## gas-phase reaction WF5(NEt2) → WF5 + NEt2
a collision-limit estimate on PBE0-D3(BJ) results
remark: not checked against measurements
log10 of an upper bound on the high-pressure rate constant in s⁻¹ (200 °C): -11.6
log10 of an upper bound on the high-pressure rate constant in s⁻¹ (300 °C): -6.0
log10 of an upper bound on the high-pressure rate constant in s⁻¹ (400 °C): -2.0

## the gas-phase reaction BiMe2(SiH3) → BiMe2 + SiH3
a collision-limit estimate on r2SCAN-D4//PBE0-D3(BJ) results
remark: not checked against measurements
log10 of an upper bound on the high-pressure rate constant in s⁻¹ (200 °C): -4.7
log10 of an upper bound on the high-pressure rate constant in s⁻¹ (300 °C): -0.8
log10 of an upper bound on the high-pressure rate constant in s⁻¹ (400 °C): 1.9

## the gas-phase reaction ScCl3(NH2Me) → ScCl3 + MeNH2
a collision-limit estimate on ωB97M(2)//PBE0-D3(BJ) results
remark: not checked against measurements
log10 of an upper bound on the high-pressure rate constant in s⁻¹ (200 °C): -1.1
log10 of an upper bound on the high-pressure rate constant in s⁻¹ (300 °C): 2.2
log10 of an upper bound on the high-pressure rate constant in s⁻¹ (400 °C): 4.5

## gas-phase reaction [InH2F]2 → 2 InH2F
a collision-limit estimate on CCSD(T)//PBE0-D3(BJ) results
remark: not checked against measurements
log10 of an upper bound on the high-pressure rate constant in s⁻¹ (200 °C): -3.3
log10 of an upper bound on the high-pressure rate constant in s⁻¹ (300 °C): 0.4
log10 of an upper bound on the high-pressure rate constant in s⁻¹ (400 °C): 3.0

## gas-phase reaction SnH2(NCMe) → SnH2 + MeCN, NCMe: acetonitrile
a collision-limit estimate on r2SCAN-D4//PBE0-D3(BJ) results
remark: not checked against measurements
log10 of an upper bound on the high-pressure rate constant in s⁻¹ (200 °C): 8.8
log10 of an upper bound on the high-pressure rate constant in s⁻¹ (300 °C): 10.2
log10 of an upper bound on the high-pressure rate constant in s⁻¹ (400 °C): 11.1

## gas-phase reaction TaCl(NMe2)4 → TaCl(NMe2)3 + NMe2
a collision-limit estimate on ωB97M(2)//PBE0-D3(BJ) results
remark: not checked against measurements
log10 of an upper bound on the high-pressure rate constant in s⁻¹ (200 °C): -13.6
log10 of an upper bound on the high-pressure rate constant in s⁻¹ (300 °C): -7.8
log10 of an upper bound on the high-pressure rate constant in s⁻¹ (400 °C): -3.7

## the gas-phase reaction Cu(acac)(PMe3) → Cu(acac) + PMe3, acac: acetylacetonato
a collision-limit estimate on ωB97M-V//PBE0-D3(BJ) results
remark: not checked against measurements
log10 of an upper bound on the high-pressure rate constant in s⁻¹ (200 °C): -0.7
log10 of an upper bound on the high-pressure rate constant in s⁻¹ (300 °C): 2.6
log10 of an upper bound on the high-pressure rate constant in s⁻¹ (400 °C): 4.8

## gas-phase reaction BCl(NMe2)2 → B(NMe2)2 + Cl
a collision-limit estimate on r2SCAN-D4//PBE0-D3(BJ) results
remark: not checked against measurements
log10 of an upper bound on the high-pressure rate constant in s⁻¹ (200 °C): -37.0
log10 of an upper bound on the high-pressure rate constant in s⁻¹ (300 °C): -27.5
log10 of an upper bound on the high-pressure rate constant in s⁻¹ (400 °C): -20.8

## the gas-phase reaction SiH(OMe)3 → Si(OMe)3 + H
a collision-limit estimate on r2SCAN-D4//PBE0-D3(BJ) results
remark: not checked against measurements
log10 of an upper bound on the high-pressure rate constant in s⁻¹ (200 °C): -25.9
log10 of an upper bound on the high-pressure rate constant in s⁻¹ (300 °C): -18.5
log10 of an upper bound on the high-pressure rate constant in s⁻¹ (400 °C): -13.3

## gas-phase reaction Ga(NMe2)2(OiPr) → Ga(NMe2)2 + OiPr
a collision-limit estimate on ωB97M(2)//PBE0-D3(BJ) results
remark: not checked against measurements
log10 of an upper bound on the high-pressure rate constant in s⁻¹ (200 °C): -23.1
log10 of an upper bound on the high-pressure rate constant in s⁻¹ (300 °C): -15.6
log10 of an upper bound on the high-pressure rate constant in s⁻¹ (400 °C): -10.3

## gas-phase reaction AlCl2(iPr-amd) → AlCl2 + iPr-amd, iPr-amd: N,N'-diisopropylacetamidinato
a collision-limit estimate on CCSD(T)//PBE0-D3(BJ) results
remark: not checked against measurements
log10 of an upper bound on the high-pressure rate constant in s⁻¹ (200 °C): -38.0
log10 of an upper bound on the high-pressure rate constant in s⁻¹ (300 °C): -27.8
log10 of an upper bound on the high-pressure rate constant in s⁻¹ (400 °C): -20.6

## the gas-phase reaction GaCl2(NHtBu) → GaCl2 + NHtBu
a collision-limit estimate on PBE0-D3(BJ) results
remark: not checked against measurements
log10 of an upper bound on the high-pressure rate constant in s⁻¹ (200 °C): -16.4
log10 of an upper bound on the high-pressure rate constant in s⁻¹ (300 °C): -10.1
log10 of an upper bound on the high-pressure rate constant in s⁻¹ (400 °C): -5.7